Compound	Space group	System	Theory	Remark	Result
Mn$_3$Pd$_7$	C2/m, monoclinic	(510) face	PET-MAD, on structures that it relaxed and DFT didn't	on (510), with the saddle 0.16 eV below the gas	activation energy for dissociative chemisorption of CH$_4$(g) (ML potential energies and geometries) 0.00 eV
AlV3O9	C2/c	(100) surface	PET-MAD, on structures that it relaxed and DFT didn't	on (100), C next to Al, H to Al and O	activation energy for dissociative chemisorption of CH$_4$(g) (ML potential energies and geometries) 1.18 eV; energy barrier for CH$_4$(ads) dissociation from a machine learning force field (MLFF), with structures optimised by the same model 1.53 eV; transition-state energy for CH$_4$ dissociation (MLIP energies and geometries) 1.18 eV
MnCoAl2	P4/mmm	(102) surface	PET-MAD, on structures that it relaxed and DFT didn't	on (102), next to Mn	activation energy for dissociative chemisorption of CH$_4$(g) (ML potential energies and geometries) 0.70 eV; transition-state energy for CH$_4$ dissociation (MLIP energies and geometries) 0.70 eV
YPdAu	Cmcm, orthorhombic	(130) face	PET-MAD, on structures that it relaxed and DFT didn't	on (130), C next to Y, H to Pd and Y	activation energy for dissociative chemisorption of CH$_4$(g) (ML potential energies and geometries) 0.70 eV; energy barrier for CH$_4$(ads) dissociation from a machine learning force field (MLFF), with structures optimised by the same model 1.06 eV; transition-state energy for CH$_4$ dissociation (MLIP energies and geometries) 0.70 eV; MLIP energy of adjacent coadsorbed CH$_4$ fragments (MLIP-relaxed structures) -0.01 eV
CaLaCrTiO$_6$	Pc, monoclinic	(010) face	PET-MAD, on structures that it relaxed and DFT didn't	on (010), C next to Cr, H to Cr and O	activation energy for dissociative chemisorption of CH$_4$(g) (ML potential energies and geometries) 0.83 eV; energy barrier for CH$_4$(ads) dissociation from a machine learning force field (MLFF), with structures optimised by the same model 1.20 eV; transition-state energy for CH$_4$ dissociation (MLIP energies and geometries) 0.83 eV